Simulation summary

Formula  Symmetry  Method  Debye temperature (elastic) [K]
Ga2Al3Sb2As3  Cm, no. 8  PET-OMat-S (machine-learned potential)  312.9